Simulation summary

Compound & Method & Remark & Bond dissociation energy at 0 K [eV] \\
\hline
the gas-phase dissociation B(OEt) → B + OEt & r²SCAN-D4//ωB97X-D3(BJ) & not checked against measurements; a structure keeps a stray imaginary mode & 6.03 \\